Within HSE06 on r2SCAN geometries, the (a+c)-type threading dislocation in gallium mononitride (P63mc) (Burgers vector b = 1/3⟨11-23⟩, ξ ∥ [0001], glide plane (1-100), most stable core structure found, periodic dipole array, core–core distance 17 Å) (remark: this method missed its lab check) is found to have an E_HOMO − E_VBM(bulk), with bulk E_g = 3.21 eV of 0.48 eV and a LUMO energy above the bulk valence-band edge, with a bulk bandgap of 3.21 eV of 2.78 eV.
Within LAK on r2SCAN geometries, the threading dislocation of pure edge character (Burgers vector a) in indium mononitride (P63mc) (Burgers vector 1/3⟨11-20⟩, line along [0001], glide plane (1-100), core structure: 4 ring, dipole array with cores 20 Å apart) (remark: the same calculation in HSE06 missed its lab check; the cell has little or no gap, so it may not be converged) is found to have an E_HOMO − E_VBM(bulk), with bulk E_g = 0.23 eV of 0.32 eV and a LUMO energy above the bulk valence-band edge, with a bulk bandgap of 0.23 eV of 0.34 eV.
Within r²SCAN, the perfect 60° dislocation in ZnS (F-43m) (Burgers vector 1/2⟨110⟩, line along ⟨110⟩, glide plane (111), lowest core structure found, dipole array with cores 18 Å apart) (remark: the same calculation in HSE06 missed its lab check) is found to have a highest occupied level relative to the bulk VBM, over both cores (bulk band gap 2.71 eV) of 0.96 eV and a lowest empty electronic level of the two cores, referenced to the bulk E_v (E_g,bulk = 2.71 eV) of 2.48 eV.
Within dielectric-dependent r2SCAN hybrid on r2SCAN geometries, the perfect dislocation of pure screw character in germanium (Fd-3m) (Burgers vector b = 1/2⟨110⟩, ξ = ⟨110⟩, lowest-energy core configuration among those tried, dipole supercell, d_core–core = 20 Å) (remark: the same calculation in HSE06 missed its lab check; the cell has little or no gap, so it may not be converged) is found to have an E_HOMO − E_VBM(bulk), with bulk E_g = 0.59 eV of 0.12 eV and a LUMO energy above the bulk valence-band edge, with a bulk bandgap of 0.59 eV of 0.32 eV.
Within r²SCAN, 30° Shockley partials in boron monoarsenide (F-43m) (Burgers vector 1/6⟨112⟩, line along ⟨110⟩, glide plane (111), core structure: shuffle set, without the glide set's core column, dipole array with cores 16 Å apart) (remark: the same calculation in HSE06 missed its lab check) is found to have a highest occupied level relative to the bulk VBM, over both cores (bulk band gap 1.4 eV) of 0.25 eV and a lowest empty electronic level of the two cores, referenced to the bulk E_v (E_g,bulk = 1.4 eV) of 0.44 eV.
The perfect dislocation with an angle of 60° between Burgers vector and line direction in zinc telluride (F-43m) (b = 1/2⟨110⟩, line direction ⟨110⟩, slip plane (111), lowest-energy core found, periodic dislocation dipole, core separation 20 Å) was studied in HSE06 on r2SCAN geometries (remark: this method missed its lab check), where its highest occupied level relative to the bulk VBM, over both cores (bulk band gap 2.24 eV) equals 0.50 eV and its lowest empty electronic level of the two cores, referenced to the bulk E_v (E_g,bulk = 2.24 eV) equals 1.96 eV.
The basal-plane full screw dislocation in zinc monoxide (P63mc) (Burgers vector 1/3⟨11-20⟩, line along ⟨11-20⟩, core structure: shuffle set, in the middle of a six-membered ring, dipole array with cores 16 Å apart) was studied in HSE06 on r2SCAN geometries (remark: this method missed its lab check), where its E_HOMO − E_VBM(bulk), with bulk E_g = 2.54 eV equals 0.02 eV and its LUMO energy above the bulk valence-band edge, with a bulk bandgap of 2.54 eV equals 2.46 eV.
The interstitial-type Frank partial dislocation in carborundum (F-43m) (b = 1/3⟨111⟩, line direction ⟨110⟩, stacking fault on (111), lowest-energy core structure found, dislocation dipole array with core separation 15 Å) was studied in dielectric-dependent r2SCAN hybrid on r2SCAN geometries (remark: the same calculation in HSE06 missed its lab check; the cell has little or no gap, so it may not be converged; an electronic state is unsure), where its highest occupied level relative to the bulk VBM, over both cores (bulk band gap 2.6 eV) equals 2.33 eV and its lowest empty electronic level of the two cores, referenced to the bulk E_v (E_g,bulk = 2.6 eV) equals 2.65 eV.
Within HSE06 on r2SCAN geometries, the perfect dislocation of pure screw character in aluminum monophosphide (F-43m) (Burgers vector 1/2⟨110⟩, line along ⟨110⟩, core structure: shuffle set, in the middle of a six-membered ring, dipole array with cores 19 Å apart) (remark: this method missed its lab check) is found to have an E_HOMO − E_VBM(bulk), with bulk E_g = 2.28 eV of 0.26 eV and a LUMO energy above the bulk valence-band edge, with a bulk bandgap of 2.28 eV of 2.18 eV.
The perfect dislocation of pure screw character in boron monophosphide (F-43m) (Burgers vector 1/2⟨110⟩, line along ⟨110⟩, core structure: glide set, reconstructed with a double period, dipole array with cores 16 Å apart) was studied in HSE06 on r2SCAN geometries (remark: this method missed its lab check), where its E_HOMO − E_VBM(bulk), with bulk E_g = 1.96 eV equals 0.16 eV and its LUMO energy above the bulk valence-band edge, with a bulk bandgap of 1.96 eV equals 1.66 eV.
Within HSE06 on r2SCAN geometries, the 30° Shockley partial in ZnSe (F-43m) (Burgers vector 1/6⟨112⟩, line along ⟨110⟩, glide plane (111), core structure: glide set, unreconstructed, dipole array with cores 19 Å apart) (remark: this method missed its lab check) is found to have a highest occupied level relative to the bulk VBM, over both cores (bulk band gap 2.42 eV) of 0.80 eV and a lowest empty electronic level of the two cores, referenced to the bulk E_v (E_g,bulk = 2.42 eV) of 2.31 eV.
Within dielectric-dependent r2SCAN hybrid on r2SCAN geometries, the perfect 60° dislocation in GaP (F-43m) (Burgers vector 1/2⟨110⟩, line along ⟨110⟩, glide plane (111), core structure: glide set, with a 5/7 ring and a single period, dipole array with cores 19 Å apart) (remark: the same calculation in HSE06 missed its lab check) is found to have a highest occupied level relative to the bulk VBM, over both cores (bulk band gap 2.35 eV) of 0.27 eV and a lowest empty electronic level of the two cores, referenced to the bulk E_v (E_g,bulk = 2.35 eV) of 1.60 eV.
The perfect dislocation of pure screw character in carbon (Fd-3m) (Burgers vector b = 1/2⟨110⟩, ξ = ⟨110⟩, lowest-energy core configuration among those tried, dipole supercell, d_core–core = 10 Å) was studied in dielectric-dependent r2SCAN hybrid on r2SCAN geometries (remark: the same calculation in HSE06 missed its lab check), where its E_HOMO − E_VBM(bulk), with bulk E_g = 5.59 eV equals 0.03 eV and its LUMO energy above the bulk valence-band edge, with a bulk bandgap of 5.59 eV equals 4.90 eV.